DFT results

compound	symmetry	system	theory	remark	result
ScAlN2	No. 160	-	PBEsol0	-	calculated bandgap energy 4.59 eV
BePbZn2S4	I-42m	-	LDA	-	effective mass of electrons 0.34 m₀
Sc2GaAlN4	No. 156	-	RPA@r²SCAN	-	ΔHf -1.36 eV per atom
InGaAl2N4	No. 111	at 5 GPa	PET-OMat-S (machine-learned potential)	-	average κL at 300 K 93.20 W/mK; in-plane (⊥ c) lattice thermal conductivity at 300 K 101.6 W/mK; lattice thermal conductivity in the c direction at 300 K 76.41 W/mK; directionally averaged lattice thermal conductivity at 300 K without isotope scattering 95.48 W/mK
Be2CdPbSe4	No. 82	-	LDA	-	mh* (harmonic average over directions) 0.490 m₀
Ag3TaSSe3	No. 160	-2.25% biaxial strain in the (0001) plane, other dimensions held	r2SCAN	-	lowest zone-centre optic mode frequency (negative when imaginary) 32.33 cm^-1; direction-averaged optical dielectric constant 5.091; static refractive index n(0) averaged over directions 2.256
GaPbO3	No. 162	-	r2SCAN	-	volume per atom 15.9 Å³ per atom
NiAlP	No. 216	-	SCAN	-	ΔHf -0.61 eV per atom
Ta3TiV2N6	No. 174	-	PBEsol	-	volume per atom 10.3 Å³ per atom
Cu3Ni	No. 225	-	PET-OMat-S (machine-learned potential)	-	volume per atom 11.5 Å³ per atom
BaCaZn	No. 123	-	PBEsol	-	lowest zone-centre optic mode frequency (negative when imaginary) 38.86 cm^-1; ρph(300 K) in the ab plane 28.65 micro-ohm cm; ρc (phonon-limited, 300 K) 48.46 micro-ohm cm; λep 0.392; mean free path le of conduction electrons at 300 K 5.633 nm
Ca2ScSe3	C2/m	-	MACE-MPA-0 (machine-learned potential)	-	volume per atom 24.2 Å³ per atom
LaAuGa2	No. 166	-1.5% biaxial strain in the (0001) plane	HSE06	without LO-TO splitting	top zone-centre optical mode 192 cm^-1
NiPt5Fe2	I4/mmm	-	HSEsol	-	electronic DOS in a window of about ±0.2 eV centered on the Fermi energy 0.352 states/eV per atom; spin polarization near EF -34.73 %; maximum atom-resolved spin moment 3.778 μB
CO2	No. 166	at 6 GPa	GW (G₀W₀@r²SCAN)	doubtful: the step to a band edge, which was taken from another method's bands, may not hold here	calculated bandgap energy 10.58 eV
MnNi7	No. 225	-0.75% biaxial strain in the (001) plane	PBEsol	without LO-TO splitting	top zone-centre optical mode 316 cm^-1